First-principles data

| compound | symmetry | method | remark | E_form [eV atom⁻¹] |
|---|---|---|---|---|
| AlAuS₃ | No. 9 | PET-OMat-S (machine-learned potential) | - | -0.40 |
| Hf3C2N | Immm | LDA | doubtful: it includes the strain energy of another functional's geometry | -1.59 |